When the reaction Ru(EtCp)2 → C14H17Ru* + H* (by C-H scission, on the surface's metal atoms; Ru(EtCp)2 = bis(ethylcyclopentadienyl)ruthenium) on W(110) with a (2×1) array of threefold-coordinated O adatoms at a coverage of 0.5 ML (surface cell area 1.13 nm², p = 10 Pa) is calculated with transition-state theory on rev-vdW-DF2//r2SCAN+rVV10 (remark: this method missed its lab check on sticking probabilities; assumes that the H is carried off), the log10 of the net rate per site in s⁻¹, ignoring competing reactions (150 °C) is 2.8, the log10 of the net rate per site in s⁻¹, ignoring competing reactions (250 °C) is 2.1, the log10 of the net rate per site in s⁻¹, ignoring competing reactions (350 °C) is 1.6 and the log10 of the net rate per site in s⁻¹, ignoring competing reactions (450 °C) is 1.3.
When the reaction [C6H15O3Si]* + HfCp2Me2 → Me* + [C6H15O3Si]Hf(C5H5)2Me* (HfCp2Me2 = bis(cyclopentadienyl)dimethylhafnium) at a full inhibitor layer of trimethoxy(propyl)silane (bound by Si(nPr)(OMe)3 → SiC6H15O3* + ½ H2; 1.9 per nm²) on clean Ru(0001) (surface cell area 1.57 nm², p = 10 Pa) is calculated with transition-state theory on optB88-vdW//r2SCAN+rVV10 (remark: not checked against measurements; an unconfirmed saddle; the product can fall back, so it assumes a further step that takes 1 s; with estimated vibrations), the log10 of the net rate per site in s⁻¹, ignoring competing reactions (150 °C) is -9.7, the log10 of the net rate per site in s⁻¹, ignoring competing reactions (250 °C) is -10.6 and the log10 of the net rate per site in s⁻¹, ignoring competing reactions (350 °C) is -11.2.
We ran rev-vdW-DF2//r2SCAN+rVV10 on the reaction MoO2Cl2 → MoO2Cl* + Cl* at a full inhibitor layer of octylphosphonic acid (bound by OctPO3H2 → PC8H18O3* + ½ H2; 5.0 per nm²) on pristine (100) surface of TiN (lateral cell area: 1.78 nm²) (remark: not checked against measurements) and found that its reaction energy (from the separated reactants to the adsorbed products) is 0.54 eV.
We ran transition-state theory on r2SCAN+rVV10 on the reaction Ru(C6H6)(chd) → C12H13Ru* + H* (by C-H scission; Ru(C6H6)(chd) = (benzene)(1,3-cyclohexadiene)ruthenium) on bare Cu(111) (0.88 nm² cell, gas at 10 Pa) (remark: this method missed its lab check on sticking probabilities; assumes that the H is carried off) and found that its log10 of the net rate per site in s⁻¹, ignoring competing reactions (150 °C) is 1.2, its log10 of the net rate per site in s⁻¹, ignoring competing reactions (250 °C) is 0.8, its log10 of the net rate per site in s⁻¹, ignoring competing reactions (350 °C) is 0.6 and its log10 of the net rate per site in s⁻¹, ignoring competing reactions (450 °C) is 0.5.